At the r2SCAN level, Sr4TiN4 (P-1, No. 2) shows an elastic constant C11 of 132 GPa, an elastic constant C12 of 53.7 GPa, an elastic constant C13 of 49.0 GPa, an elastic constant C22 of 143 GPa, an elastic constant C23 of 59.6 GPa and an elastic constant C33 of 116 GPa.